First-principles data

MS2 gives InAl2AsBi2 [P3m1, #156] (on the lattice of InAl2AsSb2) a density of states within about 0.2 eV of the Fermi level of 0.055 states/eV per atom.

MS-PBEl predicts that Ti2RuRh [Fm-3m, #225] has a density of states within about 0.2 eV of the Fermi level of 0.929 states/eV per atom and a mean Fermi velocity of 3.294 10⁵ m/s.

r2SCAN gives MgLaZn [P-62m, #189] a density of states within about 0.2 eV of the Fermi level of 0.830 states/eV per atom, a shear modulus (Hill average) of 21.73 GPa, a Young's modulus (Hill average) of 56.17 GPa, an elastic constant C11 of 63.06 GPa, an elastic constant C12 of 32.85 GPa and an elastic constant C13 of 34.48 GPa.

r2SCAN gives OsGaTl [I4mm] a density of states within about 0.2 eV of the Fermi level of 0.204 states/eV per atom and a mean Fermi velocity of 4.943 10⁵ m/s.

PBEsol predicts that CoPdCu2N [P4/mmm] (remark: doubtful) has a density of states within about 0.2 eV of the Fermi level of 0.696 states/eV per atom.

r2SCAN gives Nb2BC [Amm2] (on the lattice of V2BC) a density of states within about 0.2 eV of the Fermi level of 0.289 states/eV per atom and a mean Fermi velocity of 7.801 10⁵ m/s.

HSE06 gives WMoGe2Si2 [Amm2, #38] a density of states within about 0.2 eV of the Fermi level of 0.059 states/eV per atom.

r2SCAN predicts that TaZr3 [Pmm2, #25] has a density of states within about 0.2 eV of the Fermi level of 1.047 states/eV per atom, a mean Fermi velocity of 3.381 10⁵ m/s, a Drude plasma energy (mean over directions) of 4.443 eV and a resistivity times mean free path, ρλ (mean over directions) of 10.61 10⁻¹⁶ Ω m².

HSE06 gives Ta2NbRh [P4/mmm, #123] a density of states within about 0.2 eV of the Fermi level of 0.517 states/eV per atom and a mean Fermi velocity of 4.848 10⁵ m/s.

rVV10 predicts that ZrTe2 [R-3m, #166] (-0.5% biaxial strain in the (0001) plane) has a density of states within about 0.2 eV of the Fermi level of 0.311 states/eV per atom, a mean Fermi velocity of 4.653 10⁵ m/s, an energy relative to the unstrained cell of 0.367 meV/atom and a mean in-plane stress, positive in tension of -0.337 GPa.

PBEsol gives PdPt2Bi2 [R-3m, #166] (+2% biaxial strain in the (0001) plane, other dimensions held) a density of states within about 0.2 eV of the Fermi level of 0.451 states/eV per atom, an energy relative to the unstrained cell of 13.97 meV/atom and a mean in-plane stress, positive in tension of 5.050 GPa.

WC gives Ti6CSb2 [P-62m] a density of states within about 0.2 eV of the Fermi level of 0.980 states/eV per atom.